DFT results

With LDA, we obtain for ScAl2InN4 [R-3m] (remark: doubtful: it includes the strain energy of another functional's geometry) an E<sub>mix</sub> (ref. Sc<sub>3</sub>InN<sub>4</sub> and Al<sub>3</sub>InN<sub>4</sub>, both R-3m) of 21.03 meV atom⁻¹.
Calculations on the V<sub>W</sub> (q = 0) defect in orthorhombic Ge<sub>2</sub>MoSi<sub>4</sub>W<sub>2</sub> [Imm2, #44] (27-atom supercell) with TPSS yield a density of electronic states g(E) within roughly 0.4 eV on either side of the Fermi level of 0.175 states/eV per atom.
With PET-OMat-S (machine-learned potential), we obtain for NaTl-type LiZn(111) surface (7.0 Å thick) an E<sub>surf</sub> of 0.77 J/m2.
Calculations on the (0001) surface of SrCd2As2 [P-3m1] (22.0 Å film) with HSEsol yield an ionization potential (IP) of 4.58 eV.
With HSE06@PBE, we obtain for zinc-blende magnesium selenide(110) surface (4.2 Å thick) an ionization potential (IP) of 7.11 eV.
With r²SCAN, we obtain for the V<sub>Sb</sub> (q = 0) defect (next to 1 Al and 3 In) in monoclinic ordered In<sub>0.2</sub>Ga<sub>0.4</sub>Al<sub>0.4</sub>Sb [Cm, #8] (30-atom host supercell, chemical potentials taken from the elemental phases) (remark: doubtful: it includes the strain energy of another functional's geometry) a defect formation energy of 2.48 eV.
With PBE, we obtain for orthorhombic ordered Ba<sub>0.5</sub>Sr<sub>0.5</sub>ZrO<sub>3</sub> [Pmn2<sub>1</sub>, #31] an E<sub>f</sub> of -3.31 eV per atom.
Calculations on a sheet of monoclinic Se<sub>4</sub>SnTi [P2/m, #10] (N = 2 layers) with PBE+D3(BJ) yield a density of electronic states g(E) within roughly 0.2 eV on either side of the Fermi level of 0.220 states/eV per atom.
With PBEsol, we obtain for orthorhombic Ge<sub>2</sub>MgSc [Amm2, #38] a density of electronic states g(E) within roughly 0.4 eV on either side of the Fermi level of 0.459 states/eV per atom.
With PBE, we obtain for the Ga<sub>Ge</sub> defect (site 2 of 3) in monoclinic Ge<sub>3</sub>Si<sub>11</sub> [Cm, #8] (1 of 6 replaced) a calculated E<sub>gap</sub> (HOMO-LUMO) of 0.000 eV.
With PBE+D3(BJ), we obtain for a sheet of rhombohedral CHgSeSi [R3m, #160] (1 layer thick) a cleavage energy E<sub>cl</sub> of 0.44 J/m2.
With SevenNet-l3i5 (machine-learned potential), we obtain for monoclinic ordered Zr<sub>0.5</sub>Ti<sub>0.5</sub>N(010) surface [C2/m, #12] (14.0 Å thick) an E<sub>surf</sub> of 2.16 J/m2.